DFT results

Task: estimate the PBEsol+D3(BJ) result for Hg3 S4 Zn1 (space group R3m).
Answer: formation energy -0.37 eV per atom